First-principles data

| Crystal | Space group | System | Theory | Formation energy [eV per atom] | experimental value |
|---|---|---|---|---|---|
| LaAsS | Pnma | - | HSE | -1.9 | - |
| CrNiOF$_{5}$ | P1 | - | r²SCAN+U | -2.3 | - |
| AuPdMn | I4mm | - | r²SCAN | -0.4 | - |
| Sr3CoFeO7 | I4mm | - | r²SCAN+U | -2.3 | - |
| LaHf3N4 | P4/nmm | no spin | r²SCAN | -1.5 | - |
| InCl (indium(I) chloride) | Pm$\bar{3}$m | - | HSEsol | -0.8 | InCl (P213): formation enthalpy = -186.2 kJ/mol, or -0.9649 eV/atom (298.15 K) |
| Ra2AgO3 | P42/mmc | - | r²SCAN | -1.9 | - |
| Y$_{2}$Te$_{3}$ (yttrium(III) telluride) | P$\bar{3}$1m | - | GGA-PBE | -1.4 | - |